Computed values

rock-salt YS (Fm-3m), (001) surface, 16.4 Å film; DFT (r2SCAN); mean distance to the nearest neighbour 2.698 Å; distance between the film's outermost nuclei 14.15 Å; shortest distance between two atoms 2.604 Å
Al6Sb5As (P31m); DFT (PBEsol) (remark: doubtful); static permittivity 12.9
Co₂Mn₂N (Cmmm, no. 65), carbon substituting for nitrogen, 1 out of 5; HSE03; net spin moment of the cell 47.32 μB; largest spin moment on one atom 2.903 μB
simple cubic Ge (Pm-3m), Bi substituting for Ge, 1 in 32; BLYP; density of states within about 0.4 eV of the Fermi level 0.466 states/eV per atom